Computed values

AgCd2GaTe4 (No. 121), -0.5% biaxial strain in the (001) plane | DD-r²SCANH | calculated energy gap: 1.55 eV
MoSbBi (No. 139), at 2 GPa | rVV10 | unit-cell edge length a: 3.268 angstrom | cell length c: 28.61 angstrom | crystallographic density Dx: 9.273 g cm⁻³ | avg. NN distance rNN: 2.912 angstrom | shortest Bi–X distance (X in the first shell): 3.100 angstrom | longest Bi–X distance (X = first-shell neighbor): 3.268 angstrom